DFT results

Mg on Zr's site next to Si on Zr's site in monoclinic ZrO2 in P21/c (charge -1, spin 1/2, about C1 symmetry, nucleus: Zr with 7 O at 2.04 to 2.30 Å, 2.15 Å from the atom with the most spin) was studied in PBEsol on HSE06 geometries (remark: this charge is never the stable one; the isotropic part lacks core polarization), where its anisotropic component (A∥ − A_iso)/2 of the ⁹¹Zr hyperfine tensor equals -0.73 MHz.
Cr incorporated on the Hf sublattice in ordered Hf0.5Zr0.5O2 in Pc (polar orthorhombic phase, Hf and Zr in alternate (001) planes, charge -2, spin 2, about C1 symmetry, nucleus: Zr with 7 O at 2.05 to 2.24 Å, 3.39 Å from the atom with the most spin) was studied in r2SCAN on HSE06 geometries (remark: hardly checked against measurements for such a metal; the isotropic part lacks core polarization; in a test radical the isotropic part was over 25% off the all-electron value), where its anisotropic component (A∥ − A_iso)/2 of the ⁹¹Zr hyperfine tensor equals -0.17 MHz.
N incorporated on the O sublattice paired with N incorporated on the O sublattice in zirconium(IV) silicate in I41/amd (charge -1, spin 1/2, about C1 symmetry, nucleus: Zr with 2 N at 2.04 to 2.26 Å and 6 O at 2.17 to 2.38 Å, 2.26 Å from the atom with the most spin) was studied in DD-PBE0 on HSE06 geometries (remark: this charge is never the stable one; the isotropic part lacks core polarization), where its anisotropic component (A∥ − A_iso)/2 of the ⁹¹Zr hyperfine tensor equals 0.50 MHz.
Zn incorporated on the Al sublattice paired with Zr incorporated on the Al sublattice in wurtzite aluminium nitride in P63mc (charge -1, spin 1/2, about Cs symmetry, nucleus: Zr with 5 N at 1.99 to 2.70 Å, part of the defect and with the most spin) was studied in HSE06 (remark: hardly checked against measurements for such a metal; the orbital term is left out, and may be large; the isotropic part lacks core polarization), where its anisotropic component (A∥ − A_iso)/2 of the ⁹¹Zr hyperfine tensor equals 19.3 MHz.